CdGa2SnAs4 [I-42m, tetragonal], partner: Zn(0001), face: (1 1 0); a learned potential, on a structure that it relaxed and DFT didn't; work of adhesion to Zn(0001) by a learned potential, on a structure that it relaxed and DFT didn't: 0.78 J/m²; wetting ratio with Zn(0001) by a learned potential, on a structure that it relaxed and DFT didn't: 0.647